Simulation summary

compound, symmetry, theory, result, measured
rhombohedral YbCmO4, R-3m, r2SCAN, ρλ along the worst axis 41.1 ×10⁻¹⁶ Ω m²; spin polarization of the current 100 %, -
tetragonal GaWRh2, P4/mmm, r2SCAN, "L* (CIELAB colour) 80; redness (a*) 1; CIELAB b* (+ yellow, − blue) 1; chroma in the CIE L*a*b* colour space 1", -
monoclinic CoTl2Br4, P21/m, r²SCAN+U+rVV10, n-type DOS effective mass 5.4 mₑ; Nc at 300 K 3.1e+20 cm⁻³; energy of the next same-spin conduction band above the lowest conduction band 0.01 eV; hole eff. mass 2.6 mₑ; effective hole mass for density of states calculations 3.6 mₑ; Nv at 300 K 1.7e+20 cm⁻³, -
Ti4CoRh3, P4/mmm, r2SCAN, "L* (CIELAB colour) 73; redness (a*) 3; CIELAB b* (+ yellow, − blue) -3; chroma in the CIE L*a*b* colour space 4", -
monoclinic Zn3MgF8, Cm, r2SCAN, shear elastic modulus 19.7 GPa; Young's modulus of elasticity 55.0 GPa; Poisson's ratio σ 0.40; mass density 3.89 g/cm3; bulk modulus under hydrostatic loading 88.8 GPa; universal anisotropy index A^U 1.7, -
triclinic C7H11NO8Sr, P-1, r²SCAN+rVV10, incompressibility 32 GPa, -
C6H4O4N2·2H2O, P-1, r²SCAN+rVV10 shifted to the HSE06 gap, energy at which direct absorption first reaches 1 per micrometre 4.03 eV; computed absorption onset relative to the band gap 0.12 eV; energy at which direct absorption first reaches 10 per micrometre 4.54 eV; α at 589 nm (direct transitions only) 0.00 per μm; ideal solar cell efficiency for a 0.5 μm thick absorber with direct absorption only 0.0 %, -
C3H6K2N10O4, P-1, r²SCAN+rVV10 shifted to the HSE06 gap, "n (λ = 589 nm, E at 18° to a) 1.48; index of refraction at 589 nm along a principal axis tilted 37° from b 1.82; n (λ = 589 nm, E at 13° to c) 1.99", -
tetragonal ZnCu4Y5, P4/mmm, r2SCAN, interband part of Im ε(ω) at a photon energy of 3 eV 7.6; interband part of Im ε(ω) at a photon energy of 5 eV 7.9, -
Mn3RhSe6, R3, r2SCAN, Rh–Se nearest-neighbor distance 2.50 angstrom; Mn–Se nearest-neighbor distance 2.54 angstrom, -
monoclinic Ta2O9Se2, P21/c, r2SCAN, VB1–VB2 splitting 0.00 eV, -
trigonal Mn2I3Br, P3m1, r²SCAN+U+rVV10, net spin moment 0.0 Bohr magnetons per atom, -
monoclinic Bi2AgS3F, P21/m, r2SCAN, hole eff. mass (b direction) 0.46 mₑ; hole effective mass along the a axis 0.57 mₑ; out-of-plane hole effective mass (⊥ ab) 2.7 mₑ, -
orthorhombic ZnNi2Y6, Immm, r2SCAN, net spin moment 0.0 Bohr magnetons per atom, -
rhombohedral In2BaSb2, R-3m, r²SCAN+rVV10, R(450 nm) 49 %; R(550 nm) 45 %; R(633 nm) 44 %; R(650 nm) 44 %, -
Cs3Cu2HgF9, P-3m1, HSE06, computed Eg^dir 3.05 eV, -
monoclinic UCsTe2F, P21/m, r²SCAN+rVV10, N(EF) with SOC 0.53 per eV per atom, -
rhombohedral GdKSeS, R3m, r²SCAN+rVV10, electron effective mass m* 0.70 mₑ, -
cubic InZn2Ca, Fm-3m, r2SCAN, Drude plasma frequency 6.83 eV; square root of the mean-square Fermi velocity 11.5 ×10⁵ m/s; product of resistivity and mean free path 12.2 ×10⁻¹⁶ Ω m², -
tetragonal MoNb, P4/nmm, r2SCAN, R(450 nm) 62 %; R(550 nm) 59 %; R(633 nm) 61 %; R(650 nm) 62 %, -
MgAlB4, Immm, r2SCAN, "L* (CIELAB colour) 75; redness (a*) -8; CIELAB b* (+ yellow, − blue) 21; chroma in the CIE L*a*b* colour space 22", -
orthorhombic MgSrBaAs2, Cmc21, r²SCAN+rVV10, Vzz(Ba) 9.61 ×10²¹ V/m²; EFG asymmetry parameter η at the Ba site 0.58; magnitude of the Ba quadrupole coupling constant 54.8 MHz; position of the highest-frequency peak in the barium NQR spectrum 28.9 MHz; Vzz(Sr) 4.32 ×10²¹ V/m²; EFG asymmetry parameter η at the Sr site 0.02, -
Sc3Zr2In3, Immm, r2SCAN, atomic volume 23 Å3/atom, -
monoclinic RuPuSr2O6, P21/c, HSE06, computed band gap 1.3 eV, -
Sr2CaV2O8, R-3m, r2SCAN, 3d orbital population per V atom (occupied states) 3.0; DOS-weighted average of E − E_VBM over occupied V 3d states -2.82 eV; 2p orbital population per O atom (occupied states) 5.0; DOS-weighted average of E − E_VBM over occupied O 2p states -1.72 eV, -
cubic AuCo4Se8, F-43m, r2SCAN, wavelength of the reflectance dip 740 nm; R at the reflectance dip 40 %, -
Ca2Au4InAl3, P-4m2, r2SCAN, ρλ along the worst axis 42.3 ×10⁻¹⁶ Ω m², -
tetragonal RuMoBaP2, I-4m2, r2SCAN, atomic volume 21 Å3/atom, -
SrIr6Ge3Si, P-6m2, r2SCAN, g(EF) 0.30 per eV per atom, -
orthorhombic Zn5Ca2Si, Cmcm, r2SCAN, mean Bader atomic volume of calcium 13.9 Å³; mean Bader atomic volume of zinc 19.0 Å³; mean Bader atomic volume of silicon 29.0 Å³, -
hexagonal beryllium, P63/mmc, r2SCAN, shear elastic modulus 168 GPa; Young's modulus of elasticity 348 GPa; Poisson's ratio σ 0.04; mass density 1.89 g/cm3; bulk modulus under hydrostatic loading 125 GPa; universal anisotropy index A^U 0.05, "shear modulus = 138 GPa (polycrystal, structural-grade sheet), Young's modulus = 300 GPa (hcp), Poisson's ratio = 0.05 (hexagonal), density = 1.85 g/cm³ (HCP, 298 K), bulk modulus = 114.74 GPa (298 K)"
tetragonal Co2CeGe2, I4/mmm, r2SCAN, stiffness coefficient c11 199 GPa; stiffness coefficient c12 61.0 GPa; stiffness coefficient c13 74.9 GPa; stiffness coefficient c33 181 GPa; stiffness coefficient c44 67.7 GPa; stiffness coefficient c66 67.6 GPa, -